compound, space group, system, functional, remark, result
monoclinic NbMoSe4, "Cm, #8", -, r2SCAN+D3(BJ), -, average spacing between adjacent layers 6.325 Å
monoclinic HfTaSe4, "P2/m, #10", "ultrathin sheet, 1 layer", PBE+D3(BJ), -, cleaving energy 0.5 J/m^2
rhombohedral BeSiCTe, "R3m, #160", "ultrathin sheet, 3 layers", PBE+D3(BJ), -, "near-Fermi-level density of states (DOS, window half-width ≈ 0.2 eV) 0.175 states/eV per atom"
hexagonal RuNiAl6, "P-6m2, #187", -, PET-OMat-S (machine-learned potential), -, E_form -0.4 eV per atom
rhombohedral TaNbC2(11-20), "R-3m, #166", 6.3 Å film, WC, doubtful: it includes the strain energy of another functional's geometry, surface energy σ 3.6 J/m^2
Ga2SeS, -, "neutral antisite sulfur on the selenium sublattice (S_Se) in a sheet, 48-atom cell", DFT-PBE, -, EA 3.7 eV
ThSi, P63/mmc, "neutral Th vacancy, 32-atom cell, Si-rich", r2SCAN+SOC, doubtful: it includes the strain energy of another functional's geometry, formation energy E_f 4.9 eV
monoclinic ScNi6C2Te2, "Pm, #6", -, DFT (r2SCAN), -, calculated energy band gap 0.0 eV
V2HfSi, Fm-3m, "(110) surface, 6.5 Å film", DFT-PBEsol, doubtful, vacuum work function 4.3 eV
trigonal SnSi4C5, "P3m1, #156", "neutral antisite silicon on the carbon sublattice (Si_C) (site 2 of 5), 40-atom cell, from the pure elements", DFT-PBEsol, -, formation energy E_f 3.5 eV
hexagonal Sn (tin), "P6_3/mmc, #194", "substitutional phosphorus (P_Sn) (site 1 of 2), 12.5% P", MS2, doubtful, "near-Fermi-level density of states (DOS, window half-width ≈ 0.4 eV) 0.199 states/eV per atom"
rhombohedral In2SeS, "R3m, #160", "ultrathin sheet, 2 layers", DFT (LDA), -, calculated energy band gap 1.0 eV
cubic CaMgNi4, "F-43m, #216", "indium substituting for magnesium (In_Mg), 1 in 4", DFT-PBEsol, -, unit-cell edge length a 6.915 Å; average of the 16 shortest interatomic distances from the doping site 2.897 Å; relative change in mean atomic volume 0.397 %
orthorhombic BaAg2SnS4(010), "I222, #23", 10.7 Å film, HSEsol, -, calculated minimum vertical band gap 2.196 eV
tetragonal ZrOSe(100), "P4/nmm, #129", 9.1 Å film, DFT (r2SCAN), -, mean nearest-neighbour distance 2.358 Å; film thickness (nucleus to nucleus) 8.613 Å; separation of the closest pair of atoms 2.028 Å
cubic NaH (sodium hydride), "Fm-3m, #225", "(001) facet, 7.2 Å film", DFT (r2SCAN), -, ionization energy 4.4 eV
orthorhombic MgZn3O4, "Amm2, #38", -, DFT-PBE, -, E_form -1.7 eV per atom
willemite-II Si3N4, I-43d, "O substituting for N, 1 in 16", r2SCAN+D4, doubtful: it includes the strain energy of another functional's geometry, energy of substitution 1.3 eV
rhombohedral GaAlP2, "R3m, #160", "neutral antisite gallium on the phosphorus sublattice (Ga_P) (next to 3 Al and 1 Ga), 28-atom cell", DFT (r2SCAN), -, net μ_spin per cell 2 μ_B; maximum spin magnetic moment on a single atom 0.286 μ_B
rhombohedral TaHgS2(11-20), "R-3m, #166", 5.0 Å film, DFT-PBEsol, -, surface energy σ 0.7 J/m^2
V2TaMoC4, C2/m, "(010) surface, 4.5 Å film", DFT (r2SCAN), -, vacuum work function 4.3 eV
In2Ga2As3Sb, Pm, -, PET-MAD-S 1.6 (machine-learned potential), -, θ_D from the mean sound velocity 253.7 K
orthorhombic PbSn3O8(100), "Cmmm, #65", 10.2 Å film, DFT-PBEsol, -, ionization energy 7.3 eV
cubic Mo3WO12, "Im-3m, #229", -, CHGNet 0.3.0 (machine-learned potential), -, G_VRH 98.83 GPa; Hill-averaged Young's modulus 253.0 GPa; maximum zone-centre phonon frequency ω_max of the modelled cell 1054 1/cm; polycrystalline Poisson's ratio ν (Hill average) 0.280; longitudinal wave speed c_L in a polycrystal 8.189 km/s; shear sound speed (polycrystalline) 4.526 km/s
Ga4Te2SeS, Pm, "sheet, 1 layer", PBE+D3(BJ), -, mean nearest-neighbour distance 2.475 Å; vertical distance between the top and bottom atoms 5.147 Å; unit-cell edge length a 3.893 Å; lattice constant b 6.692 Å
Mg8Zn4O11Cl, P3m1, -, SCAN, doubtful, maximum spin magnetic moment on a single atom 0.016 μ_B
rhombohedral ZnInAlO4(11-20), "R3m, #160", 8.2 Å film, DFT (r2SCAN), -, ionization energy 6.2 eV
WC-type niobium nitride(11-20), "P-6m2, #187", 5.9 Å film, DFT (LDA), doubtful: it includes the strain energy of another functional's geometry, surface energy σ 3.3 J/m^2
rhombohedral Cr4S3Se3, "R3, #146", "neutral missing chromium atom (V_Cr) (site 2 of 4), 30-atom cell", DFT (r2SCAN), -, average displacement of first-nearest-neighbor atoms away from the defect site -0.003 Å; largest atomic shift in the host crystal 0.188 Å
tetragonal GaSb (gallium antimonide), "I-4m2, #119", "(100) facet, 16.6 Å film", DFT-PBE, -, mean nearest-neighbour distance 2.851 Å; film thickness (nucleus to nucleus) 14.32 Å; separation of the closest pair of atoms 2.829 Å
rhombohedral ScBi2FeO6, "R3, #146", "neutral missing oxygen atom (V_O) (site 1 of 2), 30-atom cell", DFT-PBEsol, "not the ground state; doubtful: the moment doesn't fit the electron count, so bands are partly filled on this k-mesh", net μ_spin per cell 13.38 μ_B; maximum spin magnetic moment on a single atom 3.586 μ_B
Na3BaSr2P3, Amm2, -, PBE+D3, -, E_form -0.9 eV per atom